Calculated properties

## bare Ru(0001) surface, band of the skeletal bend at CH bonded to two C and Ru (mixed with the bend of CH bonded to two C and Ru; the 2nd highest in wavenumber of 4 such; one mode per cell) at the reacting site after the step RuCp2 → C10H9Ru* + H* (RuCp2 dissociates at a C-H bond of a ring), 1.0 nm² supercell
rev-vdW-DF2 results
remark: such values missed their lab check in r2SCAN+rVV10; the product may have lower forms
vibrational frequency in the harmonic approximation: 778 cm⁻¹

## gaseous In(SH)3, name: tris(sulfanyl)indium
G0W0@ωB97X-D3(BJ)//ωB97X-D3(BJ) results
remark: not checked against measurements
vertical ionization energy from occupied level 2 (counted from the HOMO, degenerate levels as one): 10.6 eV
vertical ionization energy from occupied level 3 (counted from the HOMO, degenerate levels as one): 10.8 eV
vertical ionization energy from occupied level 4 (counted from the HOMO, degenerate levels as one): 12.9 eV
vertical ionization energy from occupied level 5 (counted from the HOMO, degenerate levels as one): 14.2 eV
vertical ionization energy from occupied level 6 (counted from the HOMO, degenerate levels as one): 14.8 eV
vertical ionization energy from occupied level 7 (counted from the HOMO, degenerate levels as one): 22.0 eV

## HfO2(-111) (monoclinic, hydroxylated, terminal OH 2.3/nm², bridging OH 2.3/nm²), band of the antisymmetric Hf-O stretch of O bonded to two Hf (mixed with the bend of OH bonded to two Hf; one mode per cell) at the reacting site after the step O-H* + HfCp2Cl2 → O-Hf(C5H5)2Cl* + HCl, 1.3 nm² supercell
PBEsol results
remark: not checked against measurements; the product may have lower forms
IIR per cell (E ⊥ surface): 180 km/mol

## clean C54-TiSi2(001), surface Ti atom (bonded to 7 Si, and to O of the adsorbate; 0.1 Å below the adsorbate-free surface's top heavy atom; one of 2 alike) beside reacted SO2 (split into 2 × O (on Si and Ti) and S (on Si and Ti)), at a coverage of 0.64/nm²
r²SCAN ΔSCF on r²SCAN+rVV10 geometries results
remark: its lab check passed, but had no case like this; the thin slab distorts; the surface is metastable, as it has a lower form; its calibration, in a metal, may not carry over; other products may be lower
Ti 2p3/2 core-level binding energy (CLBE, Fermi-level reference, aligned to one measured peak): 453.84 eV

## gaseous NiCl2(SMe2), name: dichloro(dimethyl sulfide)nickel
binary-encounter-Bethe (BEB) theory on G0W0 levels//ωB97X-D3(BJ) results
remark: not checked against measurements
ionization rate constant Kiz for Maxwellian electrons at Te = 2 eV: 4.2e-16 m³/s
ionization rate constant Kiz for Maxwellian electrons at Te = 3 eV: 3.6e-15 m³/s
ionization rate constant Kiz for Maxwellian electrons at Te = 5 eV: 2.4e-14 m³/s
ionization rate constant Kiz for Maxwellian electrons at Te = 10 eV: 1.3e-13 m³/s

## the gas-phase protolysis WOF2I2 + HI → WOFI3 + HF
ωB97M-V//ωB97X-D3(BJ) results
remark: this method missed its lab check on activation energies
ΔH‡(298 K) relative to separated reactants on the singlet surface: 73.1 kJ/mol

## diamond cubic Si [Fd-3m], interstitial Pt, net spin 1 μB at charge +1 and 0 μB at charge 0
r2SCAN results
remark: one charge would lose its carrier to a band; depends on the cell's size
configuration coordinate displacement ΔQ for the +1/0 transition: 0.62 amu^½ Å
largest atom displacement on changing charge state, +1/0: 0.04 Å

## indium gallium oxide (amorphous, 1 In per 2 Ga), Ga atom (neighbours O at 1.78, 1.90 and 1.97 Å; H at 1.54 Å; nearest metal Ga at 2.94 Å; 1.54 Å from the defect) at an O vacancy with one H 4.3 Å away (charge +1; as H on metal; the missing O was bonded to 1 In and 2 Ga; the metals nearest to the vacant site are Ga at 1.9 Å, In at 2.0 Å, Ga at 2.3 Å, In at 2.9 Å and Ga at 3.5 Å)
HSE06 on r²SCAN geometries results
remark: such values missed their lab check; a learned potential made the glass
nuclear quadrupole coupling constant C_Q of ⁷¹Ga: -32.0 MHz
quadrupolar asymmetry parameter ηQ: 0.76

## beta-Ga2O3 [C2/m], Se on O's site, on the O site with 3 Ga neighbours at a mean 1.91 Å, net spin 0 μB at charge +4 and 1 μB at charge +3, in a metastable form at charge +4
r2SCAN results
remark: it has rearranged away from the named sites; one charge is never the lowest (negative U); an unsure charge correction; the host also self-traps holes; such barriers missed their lab check, and real ones can be far lower
classical hole-capture energy barrier from the crossing of the configuration-coordinate curves, initial charge +3: 0.41 eV

## pristine Rh(111), ordered monolayer of the sulfonic acid C6H6O3S (R-SO3H → RSO3* + ½ H2, R = phenyl)
rev-vdW-DF2 results
remark: not checked against measurements; a small difference, which magnifies errors
reaction energy ΔEr per molecule inserted into the monolayer (from 3.22 to 4.02 molecules/nm², negative if downhill): -2.0 eV
reaction energy ΔEr per molecule inserted into the monolayer (from 4.02 to 4.60 molecules/nm², negative if downhill): -1.1 eV

## zircon-type ZrSiO4, vacancy-phosphorus pair (VO–PSi), charge +1, atom: P with 3 O at 1.60 Å, part of the defect
HSE06 ΔSCF on r²SCAN geometries results
remark: such values missed their lab check, which had only other elements
P 2p core-level binding energy shift relative to substitutional P on the Si site in charge state +1: -1.85 eV

## [Cu(CH2N5)2(OH)(H2O)2]⁻(aq), square pyramidal, doublet, ligand bound by 2 ring N; ligand, in any protonation state: 5-aminotetrazolate
B3LYP-D4/C-PCM with no outer waters results
shortest bond length from Cu to the ligand's ring N: 1.988 Å
longest bond length from Cu to the ligand's ring N: 1.993 Å
Cu–O(hydroxide) bond distance: 1.932 Å
d_min(Cu–OH2): 2.120 Å
Cu–H2O bond length (max): 2.530 Å